With HSE06, we obtain for the (N_{As}–V_{Ga}) defect complex in zincblende gallium arsenide (F-43m, no. 216) (charge -2, spin 1/2, about C1 symmetry, nucleus: As with 4 Ga at 2.45 to 2.50 Å, 7.71 Å from the atom with the most spin) a quadrupole coupling constant e²qQ/h of ⁷⁵As of 12.6 MHz, a η_Q of 0.86, a Voronoi spin population of the atom of 0.035 electrons, a s-projected spin magnetization within the atom's PAW sphere of 0.001 electrons and an integrated p spin density inside the atomic PAW sphere of 0.020 electrons.